Computed values

* Ga4Cu3YO12 (space group Im-3, #204): DFT (r2SCAN) magnetic moment 0.00 μ_B/atom
* Cr3Fe2Li5O10 (space group C2/m, #12): DFT (PBE) mean atomic volume 8.8 A^3/atom
* VTlO3 (space group Pbcm, #57): r2SCAN+rVV10 magnetic moment 0.00 μ_B/atom
* rhombohedral YOF (space group R-3m, #166): G0W0 from r2SCAN, before the exciton one-shot GW bandgap before subtracting the exciton binding energy 7.61 eV
* MnFeO3 (space group R-3): r2SCAN+U mean atomic volume 10.2 A^3/atom
* CoNiN (space group P4/mmm, #123): a learned potential, on a structure that the potential relaxed and DFT didn't equilibrium volume V_0 from ML force field relaxation only (no DFT relaxation) 9.24 A^3/atom, formation energy from a machine-learning potential on its own relaxed structure without DFT relaxation 0.099 eV atom⁻¹, ΔE_MLIP vs. competing phases (MLIP-relaxed, not DFT-relaxed) 122 meV per atom
* Hf2LaTlS6 (space group Pmc2_1, #26): r2SCAN, of the electrons alone, at long wavelengths optical refractive index 2.937, birefringence δ 0.064
* PdNa2Br5 (space group P-1, #2), gap: HSE06, wavelength: 589, thickness: 500: r2SCAN+rVV10 with independent particles and HSE06's gap, where absorption reaches 1 per μm (remark: by direct transitions alone, 0.15 eV above the indirect gap) photon energy at α = 1 × 10⁴ cm⁻¹ 1.03 eV
* AgK3O (space group Pm-3m, #221): hybrid DFT (HSE06) magnetic moment 0.00 μ_B/atom
* rock-salt GaN (space group Fm-3m, #225): r2SCAN, on the structure from r2SCANh high-frequency dielectric constant calculated with r2SCAN 7.21 [experiment: GaN (P63mc): electronic permittivity = 5.3]
* Rb2AuAs (space group Cmcm): DFT (PBE) density ρ 5.33 g/cc, E_hull (compound itself excluded from the hull) -44 meV per atom, cohesive energy 2.38 eV atom⁻¹
* VMnO3-I, transition: Néel: r2SCAN linear response linear-response Curie–Weiss temperature Θ_CW -155 K [experiment: Curie-Weiss temperature = -430 K (ilmenite type (VMnO3 I), Curie-Weiss fit above 100 K, sample not entirely pure)]
* Ta2TlNaO6 (space group R-3, #148): DFT (r2SCAN) elastic shear modulus 25.7 GPa, elastic modulus 64 GPa
* Mn4Cu3NaO12 (space group Im-3, #204): DFT (r2SCAN) highest magnetic moment on any atom 2.39 μB, net magnetization 0.64 T, absolute spin polarisation at the Fermi level 100 %, FM stabilisation energy against the most favourable competing order 12 meV per magnetic atom
* CdCu2I4 (space group I-42m, #121): r2SCAN+rVV10 formation energy -0.39 eV atom⁻¹
* NaBeP (space group Pnma): DD-RSH-CAM calculated VBM–CBM gap 2.41 eV